{"compound": "wurtzite GaN", "space_group": "P63mc", "system": "Au on Ga's site, net spin 1 μB at charge -1 and 0 μB at charge -2", "method": "DD-r2SCAN", "mass-weighted atomic displacement between the relaxed -1 and -2 charge states [amu^½ Å]": 2.92, "maximum atomic displacement between charge states -1 and -2 [angstrom]": 0.18}